First-principles data

* ilmenite-type ZnSiO3 (space group R-3), -2.25% uniaxial strain along [1-100]: HSE06 lowest optical phonon at the zone centre (negative if imaginary) 146.1 cm⁻¹
* PtSr$_{2}$H$_{4}$ (space group I4/mmm): PBEsol lowest optical phonon at the zone centre (negative if imaginary) 85.68 cm⁻¹
* HgLi$_{2}$SiTe$_{4}$ (space group I$\bar{4}$2m): WC lowest optical phonon at the zone centre (negative if imaginary) 26.83 cm⁻¹
* Pd$_{3}$AuW$_{2}$ (space group Pmm2), +2.4% uniaxial strain along [001]: r2SCAN lowest optical phonon at the zone centre (negative if imaginary) 71.64 cm⁻¹
* fluorite-type PtSn2 (space group Fm-3m), -1% biaxial strain in the (111) plane: PET-OMAD-S (machine-learned potential) lowest optical phonon at the zone centre (negative if imaginary) 121.5 cm⁻¹
* BiGaO$_{4}$ (space group Cmmm), +4.5% shear strain between [100] and [001]: LDA (remark: doubtful) lowest optical phonon at the zone centre (negative if imaginary) 19.99 cm⁻¹
* CaCu2Sn2 (space group C2/m): r2SCAN lowest optical phonon at the zone centre (negative if imaginary) 96.32 cm⁻¹
* HgCdS$_{2}$ (space group R3m): r2SCAN lowest optical phonon at the zone centre (negative if imaginary) 28.85 cm⁻¹, lattice thermal conductivity across the c axis at 300 K 1.864 W/(m K)